Simulation summary

amorphous SiO2 with 2.1 OSiMe3 and 2.1 OH per nm², surface Si atom (bonded to O and 2 C, and to O of the adsorbate; 1.6 Å below the adsorbate-free surface's top heavy atom) beside reacted RuO4 (turned into CH3O4Ru (with CH3 from the slab, on Si)), coverage 0.69 per nm² / PBEsol ΔSCF on r2SCAN+rVV10 geometries (remark: its lab check passed, but had no case like this; one small patch, and a learned potential made the glass; the surface is metastable, as it has a lower form; other products may be lower) / Si 2p3/2 core ionization energy (relative to the vacuum level of the surface with no adsorbate, calibrated using one experimental peak): 106.22 eV / XPS chemical shift of Si 2p3/2 from the substrate component: -1.91 eV
underdense amorphous InGaZnO4 of density 5.53 g/cm³, O atom (neighbours Zn at 2.01 Å (which has 4 O), Zn at 2.10 Å (4 O), In at 2.13 Å (4 O), In at 2.28 Å (6 O); 2.85 Å from the defect) at an O vacancy (charge 0; the missing O was bonded to 1 In, 1 Ga and 2 Zn; nearest metals Ga at 1.6 Å, Zn at 1.8 Å, In at 2.2 Å, Zn at 2.6 Å and Ga at 3.5 Å) / LAK on r2SCAN geometries (remark: such values missed their lab check; a learned potential made the glass) / C_Q (e²qQ/h) of ¹⁷O: 2.10 MHz / EFG tensor asymmetry: 0.51
Cp adsorbed on Ir(211) / rev-vdW-DF2 / Bader net charge Q_ads: -0.13 e / adsorption-induced work function shift Δφ for a surface area of 1.09 nm² per adsorbate: -0.81 eV / highest-frequency harmonic mode of the adsorbate: 3109 cm-1
free-standing (011) slab of polar orthorhombic (Pca21) HfO2 with 4 cation layers, polarized along c, with OH⁻ and H⁺ bound to the positive and negative surfaces respectively, each at a coverage of 1 per 37 Å² / LDA on r2SCAN+rVV10 geometries (remark: not checked against measurements) / surface energy σ (mean of both faces, relative to the crystal and free H2O at 0 K): 1.2 J/m² / energy measured from the monoclinic (P21/c) bulk and a reservoir of free H2O at 0 K: 743.9 meV per cation / ΔE_bulk of the parent phase relative to the m-phase (P21/c): 48.6 meV per cation / adsorption energy ΔE_ads of H2O on the bare slab, normalized per pair of surface charges added (negative if stabilizing): -3.699 eV
zinc-blende CdS (F-43m, cubic), As(i) center / DFT (r2SCAN) (remark: the guest may have taken a host atom's site) / Bader charge of the As atom in charge state +3: 0.91 e / Bader charge of the As atom in charge state -1: -0.25 e
the reaction MoO2* → MoO* + O* on Si-terminated tetragonal MoSi2(112) precovered with 16.9 Si per nm², 1.24 nm² cell / harmonic transition-state theory on r2SCAN+rVV10//rev-vdW-DF2 (remark: the same calculation in rev-vdW-DF2 missed its lab check on clean surfaces' barriers; the surface itself rearranges; the layer rearranges into a lower form than its reference; the layer has a lower arrangement that the search missed; the barrier may be far too high, as the path may not begin at the reactant's lowest pose; counts from the reactant's rearranged layer; no saddle was found on the path) / lg(k_fwd/s⁻¹) at 200 °C: -1.2 / lg(k_fwd/s⁻¹) at 300 °C: 1.3 / lg(k_fwd/s⁻¹) at 400 °C: 3.1 / log10(k_rev/s⁻¹) at 300 °C, per site at unit coverages: 0.0
the gas-phase dissociative electron attachment e⁻ + RuH2(PF3)4 → RuH(PF3)4⁻ + H / ωB97M-V//ωB97X-D3(BJ) (remark: not checked against measurements) / thermochemical reaction threshold ΔE(0 K): -0.17 eV
the gas-phase dissociation CuCl(N2)⁻ → Cu(N2)⁻ + Cl / ωB97M-V//ωB97X-D3(BJ) (remark: not checked against measurements) / ΔE_diss(0 K): 4.13 eV
WSi2 (I4/mmm, tetragonal), randomly distributed substitutional Ge on Si sites, 3.2 defects per 100 lattice sites, i.e. 5% of the Si sublattice / DFT-PBEsol / N(E_F): 0.095 states/(eV atom)
N vacancy near the Si3N4/GaN interface, polar faces of GaN, 1.5 Å into the amorphous Si3N4 from interface 1, the Ga face, (0001), of GaN against Si3N4, total charge +1, reaction: the N vacancy + H2 → 2 H on its cations / r2SCAN + transition-state theory with a kT/h prefactor (remark: one path at one site in one model; the bonds that change differ from those named; not checked against measurements) / log10 of the zero-point-energy-corrected forward reaction frequency in Hz (s⁻¹) at 125 °C: 7.7 / log10 of the zero-point-energy-corrected forward reaction frequency in Hz (s⁻¹) at 400 °C: 10.1 / decadic logarithm of the ZPVE-corrected rate constant of the reverse reaction in s⁻¹ at 125 °C: 1.6 / decadic logarithm of the ZPVE-corrected rate constant of the reverse reaction in s⁻¹ at 400 °C: 6.4
gas-phase dissociation WF5(NHMe)⁺ → WF5⁺ + NHMe / ωB97M-V//ωB97X-D3(BJ) (remark: not checked against measurements; the ion is at best metastable) / ΔE_diss(0 K): 2.72 eV
reaction (Cp)* → CHCHCHCHCH* on Si-terminated NbSi2(10-12) / r2SCAN+rVV10//rev-vdW-DF2 (remark: not checked against measurements) / reaction energy with each species adsorbed separately: -0.26 eV
Ta (Im-3m, cubic), W_Ta at the 1/2⟨111⟩ edge dislocation, 1/2⟨111⟩(110) slip system, dislocation line along ⟨112⟩, one defect every 8.0 Å along the dislocation / DFT-PBEsol / W nearest-neighbour distance at the dislocation core: 2.66 Å / q_Löwdin(W) at the dislocation core: 0.12 e / core-centre distance of the minimum-energy site: 3.1 Å / Voronoi excess volume of its most favourable core site before segregation: -3.8 %
non-crystalline In–Ga–Zn oxide with [In]:[Ga]:[Zn] = 5:1:3, Zn atom (bonded to 4 O; 3.64 Å from the defect) at an O vacancy holding two H (charge 0; as two H on metals; the missing O was bonded to 3 In and 1 Ga; nearest metals Ga at 1.9 Å, In at 2.3 Å, In at 2.3 Å, In at 2.4 Å and In at 3.5 Å) / DFT (r2SCAN) (remark: such values missed their lab check; a learned potential made the glass) / ⁶⁷Zn quadrupole coupling constant (C_Q): 26.4 MHz / EFG tensor asymmetry: 0.62
gaseous Ru(Me-amd)2(CO), name: carbonylbis(N,N'-dimethylacetamidinato)ruthenium / ωB97M-V//ωB97X-D3(BJ) / weight of N-centered 2p orbitals in the vertical-ionization hole orbital: 57 % / weight of Ru-centered 4d orbitals in the vertical-ionization hole orbital: 28 % / weight of H-centered 1s orbitals in the vertical-ionization hole orbital: 6 % / weight of O-centered 2p orbitals in the vertical-ionization hole orbital: 4 % / r_rms of the orbital vacated on vertical ionisation: 2.2 Å
SiIN(C(CH3)(NCH3))(CH3)* → Me-amd* + SiI* on the Si-terminated NiSi2(111) surface, Me-amd: N,N'-dimethylacetamidinate / RPBE//rev-vdW-DF2 (remark: a lower path, on which other bonds change too, may exist) / E_TS − E_IS, with the adsorbed reactant as initial state: 0.86 eV